DFT results

DFT (PBEsol) predicts that tetragonal Ti2Pt2GeSi (P-4m2) (+1.5% biaxial strain in the (001) plane) has a wavenumber of the lowest-lying optical phonon at the Brillouin zone centre (negative if imaginary) of 111.7 cm^-1. r2SCAN meta-GGA gives tetragonal In2PAs (P-4m2) a wavenumber of the lowest-lying optical phonon at the Brillouin zone centre (negative if imaginary) of 60.98 cm^-1. MACE-MPA-0 (machine-learned potential) gives ReNiBi (F-43m) a wavenumber of the lowest-lying optical phonon at the Brillouin zone centre (negative if imaginary) of 86.86 cm^-1. PET-OMAD-S (machine-learned potential) predicts that orthorhombic NaLiC2 (Imm2) (+3% biaxial strain in the (010) plane) has a wavenumber of the lowest-lying optical phonon at the Brillouin zone centre (negative if imaginary) of 153.2 cm^-1. SevenNet-0 (machine-learned potential) gives monoclinic SrCaPd4As4 (C2/m) a wavenumber of the lowest-lying optical phonon at the Brillouin zone centre (negative if imaginary) of 17.93 cm^-1. PET-OMAD-S (machine-learned potential) predicts that In3Al3AsSb5 (Pm) has a wavenumber of the lowest-lying optical phonon at the Brillouin zone centre (negative if imaginary) of 30.02 cm^-1. DFT-LDA gives cubic La2FeMnO6 (Fm-3m) a wavenumber of the lowest-lying optical phonon at the Brillouin zone centre (negative if imaginary) of -125.0 cm^-1. SevenNet-0 (machine-learned potential) predicts that tetragonal Pb2HfSnO6 (I4mm) has a wavenumber of the lowest-lying optical phonon at the Brillouin zone centre (negative if imaginary) of -69.01 cm^-1. DFT (PBE) gives ZnO (P42/mnm) a wavenumber of the lowest-lying optical phonon at the Brillouin zone centre (negative if imaginary) of 54.37 cm^-1. SevenNet-0+D3(BJ) (machine-learned potential) predicts that 1T-tin(IV) selenide (P-3m1) (-3% uniaxial strain along [1-100]) has a wavenumber of the lowest-lying optical phonon at the Brillouin zone centre (negative if imaginary) of 118.3 cm^-1. rigid-ion Morse (force field) gives ecandrewsite (zinc metatitanate) a wavenumber of the lowest-lying optical phonon at the Brillouin zone centre (negative if imaginary) of 141.3 cm^-1. PW91 predicts that wurtzite SiGe (+2% uniaxial strain along [1-100], other dimensions held) has a wavenumber of the lowest-lying optical phonon at the Brillouin zone centre (negative if imaginary) of 67.61 cm^-1. PBE+D3(BJ) gives hexagonal Ga2SeS (P-6m2) a wavenumber of the lowest-lying optical phonon at the Brillouin zone centre (negative if imaginary) of 22.77 cm^-1. PET-OMat-S (machine-learned potential) predicts that cubic MnFeAgGe (F-43m) has a wavenumber of the lowest-lying optical phonon at the Brillouin zone centre (negative if imaginary) of 138.7 cm^-1. DFT-LDA gives tetragonal CdZnS2 (P-4m2) (+2% uniaxial strain along [110]) a wavenumber of the lowest-lying optical phonon at the Brillouin zone centre (negative if imaginary) of 65.09 cm^-1, a mean electronic dielectric constant ε∞ of 6.370 and an orientationally averaged refractive index in the long-wavelength limit of 2.524. PBEsol+U predicts that cubic perovskite magnesium metatitanate (at 8 GPa) has a wavenumber of the lowest-lying optical phonon at the Brillouin zone centre (negative if imaginary) of -231.7 cm^-1. PET-OMat-S (machine-learned potential) predicts that Sn4C3Ge (P-4m2) has a wavenumber of the lowest-lying optical phonon at the Brillouin zone centre (negative if imaginary) of 60.48 cm^-1. Stillinger-Weber (force field) gives wurtzite HgSe (P63mc) a wavenumber of the lowest-lying optical phonon at the Brillouin zone centre (negative if imaginary) of 45.45 cm^-1. r2SCAN meta-GGA gives cubic Cu2AuAl (Fm-3m) (at 7.5 GPa) a wavenumber of the lowest-lying optical phonon at the Brillouin zone centre (negative if imaginary) of 171.7 cm^-1. DFT (PBEsol) predicts that wurtzite BAs (P63mc) has a wavenumber of the lowest-lying optical phonon at the Brillouin zone centre (negative if imaginary) of 130.1 cm^-1 and a mean electronic dielectric constant ε∞ of 9.718. revPBE+D3(BJ) predicts that tetragonal InGaP2 (P-4m2) (on the lattice of InGaAs2) has a wavenumber of the lowest-lying optical phonon at the Brillouin zone centre (negative if imaginary) of 81.83 cm^-1. PET-OMat-S (machine-learned potential) gives tetragonal CoRu (P4/nmm) a wavenumber of the lowest-lying optical phonon at the Brillouin zone centre (negative if imaginary) of 145.7 cm^-1. DFT (PBE) gives cubic perovskite BaMoO3 (Pm-3m) (at 20 GPa) a wavenumber of the lowest-lying optical phonon at the Brillouin zone centre (negative if imaginary) of 161.4 cm^-1. DFT (PBEsol) gives NaLiNb2O6 (R3) (at 6 GPa) a wavenumber of the lowest-lying optical phonon at the Brillouin zone centre (negative if imaginary) of 133.4 cm^-1, a mean electronic dielectric constant ε∞ of 5.506, an orientationally averaged refractive index in the long-wavelength limit of 2.347 and a refractive index difference ne − no of -0.035.